Calculated properties

orthorhombic Cs2CO3 (Pnma) was studied in r2SCAN meta-GGA, where its CBM effective mass equals 0.59 m_0.
Within r2SCAN meta-GGA, monoclinic Na3LaEr2S6 (C2/m) is found to have a CBM effective mass of 0.62 m_0.